Task: estimate the DFT-r2SCAN result for Cu3Sc3Ge2Si in P-62m.
Answer: Sc 3d orbital occupancy per atom 1.9, occupied Sc 3d band center relative to the Fermi level -2.35 eV, Cu 3d orbital occupancy per atom 9.7, occupied Cu 3d band center relative to the Fermi level -3.53 eV, Ge 4s orbital occupancy per atom 1.4 and occupied Ge 4s band center relative to the Fermi level -9.21 eV